According to RPBE, niobium (Im-3m, No. 229) (pure shear stress on the (112) plane in the [-1-11] direction) has a true shear stress (at 1.4% shear strain) of 0.39 GPa, a true shear stress (at 3.5% shear strain) of 0.72 GPa, a true shear stress (at 7% shear strain) of 1.91 GPa, a true shear stress (at 10.5% shear strain) of 3.44 GPa, a true shear stress (at 14% shear strain) of 4.78 GPa and a true shear stress (at 17.5% shear strain) of 5.68 GPa.

According to CCSD(T)//ωB97X-D3(BJ), gaseous B(tBu)Cl2 (name: (tert-butyl)dichloroborane) has a vertical ionization energy of 10.72 eV and an adiabatic ionization energy of 9.77 eV.

At the HSE06 level, the Rh_Ti defect in anatase titanium dioxide (I4_1/amd, No. 141) shows a distance from the Rh atom to its nearest neighbour, O (charge +3) of 1.87 Å, a displacement of the Rh atom from the lattice site (charge +3) of 0.03 Å, a distance from the Rh atom to its nearest neighbour, O (charge +2) of 1.88 Å, a displacement of the Rh atom from the lattice site (charge +2) of 0.00 Å, a distance from the Rh atom to its nearest neighbour, O (charge +1) of 1.87 Å and a displacement of the Rh atom from the lattice site (charge +1) of 0.05 Å.

At the harmonic transition-state theory on r²SCAN+rVV10//rev-vdW-DF2 level, the reaction chd* → cyclo[CH2CHCHCHCHCH]* + H* on Ru(0001) (chd: 1,3-cyclohexadiene) (remark: the same calculation in rev-vdW-DF2 missed its lab check on barriers) shows a log10 of the forward rate constant in s⁻¹ (200 °C) of 13.0, a log10 of the forward rate constant in s⁻¹ (300 °C) of 13.1, a log10 of the forward rate constant in s⁻¹ (400 °C) of 13.1, a log10 of the backward rate constant in s⁻¹ (300 °C, per site at unit coverages) of 4.8 and a log10 of the reaction probability per collision from the gas (300 °C) of 0.0.

According to r²SCAN-D4/SMD//B3LYP-D4 with no outer waters and a literature proton hydration energy, the H⁺-consuming complexation of aqueous [Sn(OH)4(H2O)2] by HSO4⁻ yielding [Sn(SO4)(OH)2(H2O)3] and H2O (ligand, in any protonation state: sulfate) (remark: not checked against measurements, and ωB97M-V/SMD's mean absolute error on binding constants is 8.1 log units) has a log10 of the equilibrium constant at 25 °C of 4.7.

At the ωB97M-V//ωB97X-D3(BJ) level, gaseous Hf(SiCl3)Cl2 (name: dichloro(trichlorosilyl)hafnium) (remark: not checked against measurements) shows an adiabatic electron affinity of 2.08 eV.

According to RPBE on rescaled rev-vdW-DF2 geometries, P in place of one Si atom 5.4 Å below the Si-terminated C49-TiSi2(021) surface (axes a < c < b) (remark: the same calculation in rev-vdW-DF2 missed its lab check on pure metals; the real surface would probably be partly covered by its own adatoms) has a substitution energy (P taken from gaseous PH3 minus 3/2 H2, Si returned to solid Si) of -0.10 eV.

At the PBE0-D3(BJ)//ωB97X-D3(BJ) level, gaseous CuCp(OH) (name: (cyclopentadienyl)(hydroxo)copper) (remark: not checked against measurements) shows a vertical ionization energy of 8.28 eV and an adiabatic ionization energy of 8.08 eV.